Relaxed structures from a DFT study of the aqueous cleavage of the Si-O bond of Si(CH3)2-O in the ring Si(CH3)2O(SiH2O)3 (a cluster model of a low-k organosilicate) by HF2⁻; 3 further explicit waters

They can include metastable forms and fragments. Learned potentials proposed many of the starting structures.

The reactants' complex (2 C, 2 F, 19 H, 7 O and 4 Si atoms, charge -1, singlet), relaxed in B3LYP-D4 in a continuum of water:
34
pbc="F F F"
C 1.958 -0.14 -2.66
Si 0.556 0.607 -1.712
C -0.174 2.132 -2.445
O -0.656 -0.523 -1.543
Si -0.827 -2.156 -1.472
O 0.215 -2.785 -0.381
Si 1.126 -2.738 0.975
O 1.458 -1.189 1.381
Si 2.007 0.305 1.005
O 1.066 0.969 -0.168
F -0.763 -0.168 4.003
F -0.764 2.096 3.707
O -2.729 0.686 0.149
O -1.007 2.622 1.115
O -2.246 -1.349 2.042
H 2.787 0.581 -2.755
H 1.631 -0.424 -3.673
H 2.347 -1.043 -2.161
H -1.01 2.503 -1.833
H -0.552 1.924 -3.459
H 0.586 2.927 -2.516
H -2.217 -2.434 -1.065
H -0.507 -2.748 -2.786
H 2.389 -3.45 0.692
H 0.388 -3.355 2.093
H 3.399 0.201 0.517
H 1.897 1.158 2.2
H -0.758 0.945 3.863
H -2.181 1.421 0.519
H -2.167 0.312 -0.554
H -0.222 2.221 0.701
H -0.899 2.45 2.083
H -2.434 -0.629 1.4
H -1.697 -0.927 2.738

The products' complex (2 C, 2 F, 19 H, 7 O and 4 Si atoms, charge -1, singlet), relaxed in B3LYP-D4 in a continuum of water:
34
pbc="F F F"
C -1.695 -0.305 2.827
Si -2.281 -0.908 1.191
C -1.642 -2.546 0.633
O -2.008 0.253 0.043
Si -2.029 0.489 -1.584
O -0.582 0.051 -2.231
Si 0.339 -1.258 -2.633
O 1.308 -1.657 -1.388
Si 2.281 -1.26 -0.122
O 1.521 -0.318 0.969
F -3.91 -1.036 1.269
F 1.616 2.197 0.651
O -0.922 2.792 1.146
O 4.26 2.336 0.658
O 1.404 2.24 -2
H -1.912 -1.053 3.607
H -0.609 -0.133 2.803
H -2.193 0.639 3.1
H -2.024 -2.8 -0.369
H -1.954 -3.337 1.334
H -0.543 -2.537 0.592
H -2.203 1.928 -1.832
H -3.095 -0.338 -2.186
H -0.548 -2.402 -2.923
H 1.156 -0.869 -3.799
H 3.481 -0.576 -0.662
H 2.627 -2.531 0.547
H 1.534 0.682 0.85
H 0.033 2.599 0.979
H -1.374 1.975 0.875
H 3.271 2.304 0.665
H 4.522 1.533 0.186
H 0.688 1.609 -2.178
H 1.486 2.239 -1.015

An intermediate (2 C, 2 F, 19 H, 7 O and 4 Si atoms, charge -1, singlet), relaxed in B3LYP-D4 in a continuum of water:
34
pbc="F F F"
C -1.086 1.136 2.755
Si -0.629 0.676 0.997
C -1.702 1.1 -0.484
O 0.554 -0.511 0.787
Si 2.015 -0.576 0.094
O 1.929 -0.041 -1.479
Si 2.307 1.323 -2.33
O 1.655 2.635 -1.614
Si 0.968 3.203 -0.216
O 0.523 2 0.748
F -1.808 -0.892 1.293
F -0.191 -4.297 0.467
O -1.542 -2.647 -0.607
O -0.787 -2.839 2.863
O -0.238 -1.483 -2.689
H -0.763 0.344 3.45
H -0.63 2.085 3.071
H -2.18 1.22 2.856
H -2.556 0.426 -0.631
H -1.091 1.088 -1.402
H -2.086 2.128 -0.373
H 2.43 -1.991 0.041
H 3.025 0.247 0.797
H 1.728 1.161 -3.677
H 3.776 1.474 -2.377
H 1.992 4.031 0.464
H -0.172 4.053 -0.637
H -0.492 -3.455 2.168
H -1.063 -2.213 -1.361
H -0.766 -3.578 -0.035
H -1.67 -1.939 0.084
H -1.155 -2.083 2.351
H 0.528 -0.99 -2.332
H -0.823 -0.796 -3.042
